Simulation summary

compound; system; theory; WBI(Ge–H_leaving); q_IAO(central Ge) [e]; leaving-hydrogen IAO charge [e]; Wiberg bond order of the Ge–O bond being formed
transition state in the aqueous cleavage of the Ge-H bond of GeH3-H by water (helped by NH3); "3 further explicit waters, etchant at 1 mol/L, direct path with no adduct; at this point: Ge-O forms, Ge-H breaks and H transfer"; ωB97M-V/SMD//B3LYP-D4; 0.34; 0.66; -0.28; 0.48